Calculated properties

Task: estimate the DFT-HSE06 result for NaTl2ScF6 (#225).
Answer: calculated Eg (direct) 5.72 eV

Q: What does DFT-r2SCAN give for CuNiGe2O6 (#2)?
A: The maximum magnetic moment on an individual atom is 1.59 μB, the Js is 0.00 T and the energy of the lowest non-ferromagnetic order relative to the ferromagnetic state is -60 meV per magnetic atom.

Q: What does DFT-r2SCAN give for Pt5Cu4 (#164)?
A: The modulus of elasticity in shear is 79 GPa and the modulus of elasticity in tension is 212 GPa.

Task: estimate the r2SCAN+rVV10 result for Sr4Bi2O (I4/mmm).
Answer: formation energy from the elements -1.74 eV atom⁻¹

Task: estimate the r2SCAN+U result for CaCoSi2O6 (#15).
Answer: total magnetic moment per atom 0.00 μB per atom

Q: What does DFT-HSE06 give for AgV2O6 (P-1)?
A: The calculated Eg (direct) is 2.56 eV, the ρ is 4.03 g cm⁻³ and the signed distance to the hull of all other phases (positive above) is 53 meV per atom.

Task: estimate the DFT-r2SCAN result for TaNiB2(101) (#62) (non-spin-polarized).
Answer: γ_surf 3.09 J/m2

Q: What does G0W0 from r2SCAN, with spin-orbit coupling where it matters, at 300 K give for KMgBi (P4/nmm) (start: r²SCAN, carriers: electrons)?
A: The G0W0 electron density-of-states effective mass is 0.08 m_0.

Q: What does HSE06+D3 give for ordered Cd0.8Zn0.2Se (#36)?
A: The cell volume per atom is 26.5 Å^3/atom.

Task: estimate the r2SCAN+rVV10 result for CsMgI3(10-10) (#194).
Answer: ionisation energy 5.52 eV

Q: What does DFT-r2SCAN give for La2Ni4AlSi3 (#99)?
A: The bulk elastic modulus is 113 GPa.

Q: What does DFT-r2SCAN give for Ti3Zn2O (P4132)?
A: The ρ is 6.11 g cm⁻³, the signed distance to the hull of all other phases (positive above) is -6 meV per atom, the cohesive energy is 4.46 eV atom⁻¹ and the total density of states (TDOS) at EF is 0.65 per eV per atom.